First-principles data

When Ca2YTh3Sb6 [C2/m] (temperature: 1200) is calculated with PET-MAD, by classical dynamics, the average coefficient of linear thermal expansion between 300 K and 1200 K from MD simulations using a universal machine-learning potential is 11.3 ppm/K. When SrCaLaCu$_{2}$ZnSi$_{3}$ [Ama2] (temperature: 1200) is calculated with PET-MAD, by classical dynamics, the average coefficient of linear thermal expansion between 300 K and 1200 K from MD simulations using a universal machine-learning potential is 13.5 ppm/K.